Calculated properties

compound & case & functional & remark & result \\
\hline
Si(100)-(2×1), with one H on each dimer atom, then modified (H replaced by Br: 3.4 per nm²) & recoil ejection of Br from the surface, kick along the outward normal to the Br atom, which has 1 Br-Si bond to the surface and is outermost, 1.18 nm² cell at 0 K & PBEsol on r2SCAN geometries & the same calculation in r2SCAN missed its lab check on differences between elements' cohesive energies & frozen-geometry removal energy E$_{rem}$ of neutral Br 3.84 eV \\
β-Si3N4(0001) with 6.0 OH and 6.0 NH per nm² & recoil ejection of OH from the surface, kick along the outward normal to the group OH as a whole, which has 1 O-Si bond to the surface and whose O is outermost, 1.50 nm² cell at 0 K & r2SCAN & not checked against measurements & energy cost of removing a neutral OH group with both fragment and surface held rigid 5.92 eV \\
HCl-modified H:Si$_{0.5}$Ge$_{0.5}$(100)-(2×1) (0.8 added HCl/nm², originally one H per dimer atom) & recoil ejection of SiH2 from the surface, surface-normal impulse toward the vacuum on all of SiH$_{2}$, linked to the slab by 2 Si–Si bonds, its Si located 1.84 Å below the uppermost atom, 1.22 nm² cell at 0 K & r2SCAN+rVV10 on r2SCAN geometries & not checked against measurements & energy cost of removing a neutral SiH$_{2}$ group with both fragment and surface held rigid 5.32 eV \\
α-quartz SiO2(10-10) with 7.6 vicinal silanols per nm² & recoil ejection of OH from the surface, entire OH fragment knocked perpendicularly away from the surface, initially held by 1 O–Si bond with its O atom 0.01 Å lower than the highest atom, lateral cell area 1.31 nm², 0 K & r2SCAN+rVV10 on r2SCAN geometries & not checked against measurements & energy cost of removing a neutral OH group with both fragment and surface held rigid 6.47 eV \\